First-principles data

As measured, FeTaO4 (P42/mnm) has an ordered moment of 2.96 μB (for Fe, 77 K). FeTaO4 (F222) was studied in DFT-PBEsol, where its maximum spin magnetic moment on a single atom equals 3.622 μ_B.

Within DFT-PBEsol, LiYSn$_2$ (I4/mmm, No. 139) is found to have an electrical resistivity at 300 K of 29.9 uOhm cm.